a mean-field microkinetic model on r2SCAN+rVV10//rev-vdW-DF2 (worse than guessing on published processes) run on thermal ALD of ruthenium on the Ru(0001) surface by successive exposures to Ru(1,5-cyclooctadiene)(CO)3, NH3 and finally H2, doses: 10 Pa for 2 s then 100 Pa for 10 s then 100 Pa for 10 s, with 5 s purges, cod: 1,5-cyclooctadiene (remark: this model missed its lab check; the model has no sink for the precursor's carbon, so any that stays limits growth; no growth of Ru, with solid C favoured; that may be false, as this functional puts deposition too far uphill) finished: net Ru growth per cycle (200 °C) = 0.00 atoms/nm², net Ru growth per cycle (300 °C) = 0.00 atoms/nm²